First-principles data

[PBEsol] Th2S3-type O3Ti2 (remark: doubtful: the gap is so narrow that the bands may be crossed or inverted): calculated band gap = 0.09 eV; vs measured: O3Ti2 (corundum, R-3c): band gap 0.2 eV (298 K)
[HSE06@PBE] double perovskite AlH6LiNa2, -1% uniaxial strain along [110]: calculated band gap = 3.75 eV
[LDA] GeSi2O6 [C222], +0.5% biaxial strain in the (001) plane: calculated band gap = 4.60 eV
[HSE06] Al2O6SrTi [R32], at 7.5 GPa: calculated band gap = 3.16 eV
[PBE+D3] CdS2Zn [P-4m2], at 1.5 GPa: calculated band gap = 1.46 eV
[PBEsol] GeSi [R3m], +1% biaxial strain in the (11-20) plane, other dimensions held: calculated band gap = 0.34 eV; vs measured: Si0.5Ge0.5 (alloy, amorphous): optical gap 1.43 eV (film, hydrogenated a-Si,Ge:H, about 50 at.% Ge, magnetron sputtered, Tauc plot)
[PBE+D3(BJ)] Sb2SSeI2, sheet, +3% biaxial strain in its plane: calculated band gap = 1.61 eV
[r2SCAN] NaSnN [P63mc], -1% uniaxial strain along [0001]: calculated band gap = 1.55 eV